r²SCAN+rVV10 run on Ag2Bi2US6 (C2/m) finished: magnitude of the U spin magnetic moment with spin-orbit coupling = 1.78 μ_B
r²SCAN+rVV10 run on NpSe₂Br₂ (C2/m) finished: magnitude of the Np spin magnetic moment with spin-orbit coupling = 3.00 μ_B
r²SCAN run on Rb2U3PuO12 (R-3m) finished: magnitude of the Pu spin magnetic moment with spin-orbit coupling = 3.33 μ_B, total m_s (with SOC) = 3.80 μB per formula unit
r²SCAN run on Hf₂V₄Si₃C₃ (C2/c) finished: magnitude of the V spin magnetic moment with spin-orbit coupling = 0.20 μ_B
r²SCAN+U run on CsCeI₄ (C2/c) finished: magnitude of the Ce spin magnetic moment with spin-orbit coupling = 1.01 μ_B, total m_s (with SOC) = 0.99 μB per formula unit
r²SCAN+rVV10 run on NiPt₃Te₈ (C2/m) finished: magnitude of the Ni spin magnetic moment with spin-orbit coupling = 0.52 μ_B, total m_s (with SOC) = 0.78 μB per formula unit
r²SCAN run on NaLiPu₂S₄ (Cmcm) finished: magnitude of the Pu spin magnetic moment with spin-orbit coupling = 4.53 μ_B
r²SCAN+U run on SrWF₆ (R3̄) finished: magnitude of the W spin magnetic moment with spin-orbit coupling = 0.93 μ_B, total m_s (with SOC) = 1.94 μB per formula unit
r²SCAN+rVV10 run on Am₂Se₂S (Cmcm) finished: magnitude of the Se spin magnetic moment with spin-orbit coupling = 0.18 μ_B, magnitude of the S spin magnetic moment with spin-orbit coupling = 0.15 μ_B, total m_s (with SOC) = 11.71 μB per formula unit
r²SCAN+rVV10 run on Tl₂Ag₂PuTe₄ (C2/m) finished: magnitude of the Pu spin magnetic moment with spin-orbit coupling = 4.49 μ_B
r²SCAN run on KFeNpN₃ (P1̄) finished: magnitude of the Fe spin magnetic moment with spin-orbit coupling = 2.45 μ_B, magnitude of the Np spin magnetic moment with spin-orbit coupling = 1.55 μ_B
r²SCAN run on TiMn6Sn6 (P6/mmm) finished: magnitude of the Mn spin magnetic moment with spin-orbit coupling = 3.53 μ_B
r²SCAN+rVV10 run on LaGdPI₂ (P3m1) finished: magnitude of the Gd spin magnetic moment with spin-orbit coupling = 7.02 μ_B
r²SCAN run on U2Ni2In (P4/mbm) finished: magnitude of the U spin magnetic moment with spin-orbit coupling = 1.78 μ_B
r²SCAN run on Pu₂C₂Cl (C2/c) finished: magnitude of the Pu spin magnetic moment with spin-orbit coupling = 4.08 μ_B
r²SCAN run on CsNaOs₂O₈ (P3̄m1) finished: magnitude of the Os spin magnetic moment with spin-orbit coupling = 0.30 μ_B
r²SCAN+rVV10 run on K3Y3PuSe8 (R-3m) finished: magnitude of the Pu spin magnetic moment with spin-orbit coupling = 3.98 μ_B
r²SCAN+rVV10 run on Rb4InNp3S8 (R-3m) finished: magnitude of the Np spin magnetic moment with spin-orbit coupling = 3.46 μ_B, total m_s (with SOC) = 11.58 μB per formula unit
r²SCAN+rVV10 run on MnSn₂SbTe₅ (Cmc2₁) finished: magnitude of the Mn spin magnetic moment with spin-orbit coupling = 3.88 μ_B
r²SCAN+rVV10 run on MnNbTe₅ (Cmcm) finished: magnitude of the Mn spin magnetic moment with spin-orbit coupling = 3.55 μ_B
r²SCAN+rVV10 run on Rb3AgU2Se6 (C2/m) finished: magnitude of the U spin magnetic moment with spin-orbit coupling = 1.90 μ_B, total m_s (with SOC) = 3.77 μB per formula unit
r²SCAN+U+rVV10 run on Tl2Cu3NpF12 (R-3m) finished: magnitude of the Cu spin magnetic moment with spin-orbit coupling = 0.80 μ_B, magnitude of the Np spin magnetic moment with spin-orbit coupling = 2.44 μ_B, total m_s (with SOC) = 1.87 μB per formula unit
r²SCAN run on AcCm₃(PO₄)₄ (Cm) finished: Cm spin moment magnitude (with SOC) = 6.31 μ_B, total m_s (with SOC) = 6.84 μB per formula unit
r²SCAN+rVV10 run on Tl4Ce3ScS8 (R-3m) finished: magnitude of the Ce spin magnetic moment with spin-orbit coupling = 0.97 μ_B, total m_s (with SOC) = 2.97 μB per formula unit